Crystal, Symmetry, System, measured, Functional, Remark, Result
tetragonal CaSiB3, No. 141, -, -, DFT (r2SCAN), -, volume per atom 12.9 Å³ per atom
tetragonal VTiO4, No. 119, -, -, DFT (r2SCAN), -, theoretical density 4.03 g/cm3; E_compound − E_competing phases 45 meV atom⁻¹; E_coh per atom 6.39 eV atom⁻¹; electronic density of states at the Fermi level N(EF) 0.15 per eV per atom
rhombohedral VLaO3, No. 166, "double counting: following, kelvin: 600", "VLaO3 (Pnma): optical gap = 1.0 eV (indirect absorption edge, approximate)", "PBEsol+DMFT at 600 K, paramagnetic", -, paramagnetic DMFT band gap 0.0 eV; maximum persistent local magnetic moment along one axis in the paramagnetic state (DMFT) 1.8 μ_B; largest DMFT instantaneous on-site magnetic moment (z component) 2.10 μ_B
orthorhombic InNi2La2, No. 65, -, -, DFT (r2SCAN), -, theoretical density 7.32 g/cm3; E_compound − E_competing phases -12 meV atom⁻¹; E_coh per atom 4.37 eV atom⁻¹; electronic density of states at the Fermi level N(EF) 0.65 per eV per atom
Rb2NiFeO4, I-4, -, -, DFT-PBE, -, largest atom-resolved magnetic moment 2.89 μ_B; μ_0M_s 0.17 T
GaAlO3, R-3, -, -, diffusion Monte Carlo on cohesion (with LDA's fixed nodes), -, atomisation energy per atom calculated with diffusion QMC 5.84 eV atom⁻¹
monoclinic SnMnO4, No. 13, -, -, r2SCAN+rVV10, -, largest atom-resolved magnetic moment 2.45 μ_B; μ_0M_s 0.00 T; energy change from FM to the most stable non-FM ordering -3.7 meV per magnetic atom
tetragonal ThSb2, No. 129, -, -, r2SCAN+rVV10, -, G-modulus 35 GPa; Young's modulus 91 GPa
tetragonal AgNaSe, No. 131, -, -, DFT (r2SCAN), -, formation energy from the elements -0.67 eV atom⁻¹
monoclinic FeO2H2F, No. 9, -, -, DFT (r2SCAN), -, largest altermagnetic splitting between spin-up and spin-down bands 0.15 eV; average altermagnetic (AM) splitting of opposite-spin bands 0.036 eV; altermagnetic (AM) stabilisation energy ΔE = min(E_non-AM) − min(EAM) 41.7 meV per magnetic atom
Heusler Ni2LiGe, No. 225, -, -, DFT (r2SCAN), -, formation energy from the elements -0.32 eV atom⁻¹
NaAlCrF6, Pc, -, -, r2SCAN+U, the magnetic order is undecided, largest atom-resolved magnetic moment 3.16 μ_B; μ_0M_s 0.44 T; energy change from FM to the most stable non-FM ordering 0.0 meV per magnetic atom